Q: What does rev-vdW-DF2 give for N(CH3)3 adsorbed on Al/Cu-terminated θ-CuAl2(101)?
A: The zero-point energy change on adsorption (ΔZPE) is 0.06 eV, the net charge of the adsorbed species by Bader analysis is -0.09 e, the Δφ on adsorption at 1.41 nm² per adsorbate is -0.92 eV and the maximum harmonic vibrational wavenumber of the adsorbate is 3035 cm^-1.

Q: What does rev-vdW-DF2 give for C2H2 surface species on a Ni2Al3(10-11) slab with aluminum termination?
A: The zero-point energy change on adsorption (ΔZPE) is 0.06 eV, the net charge of the adsorbed species by Bader analysis is -2.51 e, the Δφ on adsorption at 1.21 nm² per adsorbate is 0.07 eV and the maximum harmonic vibrational wavenumber of the adsorbate is 2948 cm^-1.

Task: estimate the rev-vdW-DF2 result for CO adsorbed on silicon-terminated ZrSi2(021) (lattice axes c < a < b).
Answer: zero-point energy change on adsorption (ΔZPE) 0.06 eV, net charge of the adsorbed species by Bader analysis -0.35 e, Δφ on adsorption at 0.92 nm² per adsorbate 0.13 eV and maximum harmonic vibrational wavenumber of the adsorbate 1959 cm^-1

Task: estimate the rev-vdW-DF2 result for RuF5 on the Al/Ru-terminated (110) surface of RuAl.
Answer: zero-point energy change on adsorption (ΔZPE) 0 eV, net charge of the adsorbed species by Bader analysis -2.33 e, Δφ on adsorption at 1.01 nm² per adsorbate 1.23 eV and maximum harmonic vibrational wavenumber of the adsorbate 574 cm^-1